First-principles data

optB86b-vdW gives a 5-layer stack of InSe in AbbA CaaC BccB CaaC AbbA stacking (sites lettered from the bottom, anions in capitals) (remark: not checked against measurements) a lattice constant (fixed at the lone layer's) of 4.022 Å, an electrostatic potential step (vacuum above minus below) of 0.0 mV and an out-of-plane 2D polarization (positive upward) of 0.000 pC/m.
rev-vdW-DF2 predicts that a PtSSe (S-Pt-Se from the bottom) on PtSe2 bilayer as its top layer slides from the AbC AbC into the AbC BcA stacking (sites lettered from the bottom, anions in capitals, strained to a common lattice) (remark: not checked against measurements) has a lattice constant of 3.669 Å, a change in the electrostatic potential step (vacuum above minus below) of 97.6 mV and a switchable 2D polarization (half the magnitude of the change in the vertical dipole per area) of 0.432 pC/m.